First-principles data

compound, method, remark, nearest-neighbour distance to Ti at the preferred adsorption site [Å], height above the topmost atom of the clean surface at the most stable adsorption site [Å], "abs(ms) of the adatom from Hirshfeld partitioning, lowest-energy adsorption site [μ_B]"
a single Mn adatom on Ti(0001) under 3% of biaxial compression, DFT (PBEsol), "the adatom is metastable, as it's lower once it enters or rearranges the surface; probably depends on the cell's size; functionals disagree on its spin; the clean slab's structure differs between functionals", 2.23, 1.06, 0.00